compound & symmetry & case & functional & lowest ω$_{opt}$(Γ) (< 0 if imaginary) [cm^-1] \\
\hline
C$_{10}$H$_{4}$Cl$_{5}$NO$_{2}$S & P$\bar{1}$ & uniaxial strain ∥ [001]: -3% & r2SCAN+D3(BJ) & 32.93 \\
Pd$_{3}$CrAs$_{2}$ & Ibam & - & PBEsol & 49.17 \\